Simulation summary

r2SCAN on HSE06 geometries gives Ge on Al's site next to Li on Al's site in wurtzite AlN in P63mc (charge 0, spin 1/2, about Cs symmetry, nucleus: Al with 4 N at 1.89 to 1.90 Å, 2.82 Å from the atom with the most spin) a ²⁷Al quadrupolar coupling constant of 1.80 MHz and an integrated spin magnetization in the atom's Voronoi volume of -0.003 electrons. G0W0@ωB97X-D3(BJ)//ωB97X-D3(BJ) gives gaseous CrO2H(OiPr) (name: hydrido(isopropoxo)dioxochromium) (remark: not checked against measurements) a binding energy of occupied level 19, counted from the highest, with levels of like energy grouped of 28.7 eV and a binding energy of occupied level 20, counted from the highest, with levels of like energy grouped of 31.3 eV. r2SCAN on r2SCAN+rVV10 geometries gives intact adsorbed pyridine on bare, unpassivated (11̄02) surface of the α polymorph of Al₂O₃ (surface coverage 0.82 nm⁻²) an adsorbate-induced VL shift vs. the surface before adsorption of -1.14 eV. HSE06 on r2SCAN geometries gives MgZnO2 (Pmc21) with Nb on 6.25% of the Zn sites (1.3×10²¹ cm⁻³) (ordered alloy, periodic array of neutral dopants, at the undoped r2SCAN lattice, no spin-orbit coupling) (remark: not checked against measurements; unreliable, as the coarse k-mesh may polarize the carriers falsely) a mag. moment/dopant of 2.07 μ_B, a Nb magnetic moment of 1.51 μ_B and a magnetic moment on the atoms neighboring Nb of 0.10 μ_B.